Simulation summary

formula	symmetry	case	method	half the trace of the surface stress tensor (tensile positive) [N/m]
(101)-oriented Na₂KBN₂ surface	I4/mmm	outermost layer half a plane of K, subsurface Na	DFT (r2SCAN)	0.0
(001)-oriented scandium orthoarsenate surface	Cmcm	outermost layer half a plane of Sc, subsurface O	DFT (r2SCAN)	-0.7
ErNiGa	Pnma	(101) surface, ending in Er over ErNi	DFT (r2SCAN)	0.6
SmTl	Pm-3m	(100) surface, ending in half a plane of Sm over Tl	DFT (r2SCAN)	0.2
(001)-oriented InLa₃Te₂ surface	Immm	outermost layer LaTe, subsurface LaIn	r2SCAN+rVV10	0.3
(10-11)-oriented BiSb₂Te₄ surface	R-3m	outermost layer Te, subsurface Sb, Te and Bi	r2SCAN+rVV10	0.7
(100)-oriented CoMnHf₂ surface	P4/mmm	outermost layer half a plane of Hf, subsurface MnCo	DFT (r2SCAN)	1.9
(100)-oriented CsCl-type HgLa surface	Pm-3m	outermost layer half a plane of Hg, subsurface La	DFT (r2SCAN)	0.2
(101)-oriented Al₂Ti surface	I4₁/amd	outermost layer Al, subsurface Al, Al and Ti	DFT (r2SCAN)	1.9
(011)-oriented Mo₄O₁₁ surface	Pnma	outermost layer half a plane of O, subsurface MoO	DFT (r2SCAN)	0.7
(111)-oriented full-Heusler GaVRu₂ surface	-	outermost layer half a plane of Ga, subsurface Ru	DFT (r2SCAN)	2.9
CuAuSn	I4/mmm	(101) surface, ending in half a plane of Cu over Au	DFT (r2SCAN)	0.1
TiTa3C4	Pm-3m	(110) surface, ending in half a plane of Ta2C2 over TiTaC2	DFT (r2SCAN)	2.2
(112)-oriented Al₄GaAu₃Ca₂ surface	P-4m2	outermost layer AuAl, subsurface Ca₂AuGaAl₂	DFT (r2SCAN)	1.4
(112)-oriented AuPd₃Ba₂Sb₄ surface	P-4m2	outermost layer PdSb, subsurface Ba₂PdAuSb₂	r2SCAN+rVV10	0.2
(100)-oriented CsCl-type CdLa surface	-	outermost layer half a plane of Cd, subsurface La	DFT (r2SCAN)	0.6